We ran rSCAN on β-Si3N4 in P6_3/m (under a pressure of 4 GPa, starting symmetry P63/m) and found that its computed E_g is 5.0 eV. Experimentally, Si3N4 (amorphous) at ambient pressure has a band gap of 5.0 eV (stoichiometric).
When Al2BiLaO6 in P4_2/mcm is calculated with HSEsol (remark: doubtful: it includes the strain energy of another functional's geometry), the energy relative to the ordered I-42m structure is 3.671 meV atom⁻¹.
When VTiO3 in R3c ((11-20)-plane biaxial strain: -2.4%) is calculated with PBE+U, the net magnetization is 0.6 μB/atom.
When ordered Sn0.2Si0.8C in R3m (at p = 3 GPa) is calculated with PET-MAD-S 1.6 (machine-learned potential) (remark: without LO-TO splitting), the highest Γ-point phonon frequency is 943 cm⁻¹.
We ran MACE-MPA-0 (machine-learned potential) on PbFe2BaO6 in P4/mmm ((001)-plane biaxial strain: -2.4%) and found that its elastic strain energy is 9.486 meV atom⁻¹ and its mean in-plane stress σ_∥ (positive = tensile) is -5.155 GPa.
When a 2D sheet of SnSe2 is calculated with PET-OMat-S (machine-learned potential), the mean in-plane stiffness (2D Young's modulus) is 51.62 N/m.
We ran PBE on MoMnB2 in I41md and found that its volume is 9 Å³/atom.
When ZnTe in F-43m ((001)-plane biaxial strain: -1.5%) is calculated with Stillinger-Weber (force field), the elastic strain energy is 2.775 meV atom⁻¹ and the mean in-plane stress σ_∥ (positive = tensile) is -1.061 GPa.
We ran PBE on Ni3Zr2Ba2O8 in I4/mmm (remark: doubtful: it includes the strain energy of another functional's geometry) and found that its enthalpy of formation is -1.8 eV per atom.
We ran PBEsol on Ti2CO2 in I-4m2 (+3% strain applied along the [100] axis) and found that its volume is 13 Å³/atom.
We ran PBE+U on GdLiF4 in Cmcm and found that its lattice parameter a is 10.61 Å, its lattice parameter b is 8.416 Å and its length of lattice vector c is 7.087 Å.
When GaAuSe2 in P3m1 is calculated with MACE-MPA-0 (machine-learned potential), the softest optical mode frequency at q = 0 (negative if unstable) is 26.67 cm⁻¹.
We ran r²SCAN on Zr2PbBaO6 in Pmm2 and found that its computed E_g is 3.8 eV.
When Cu2Co3 in P-3m1 is calculated with r²SCAN, the net magnetization is 1.0 μB/atom.
When B2NP in R3m is calculated with optB88-vdW, the K_0 is 211 GPa.
When NbHf3N4 in Pm-3m is calculated with PBE, the volume is 11 Å³/atom.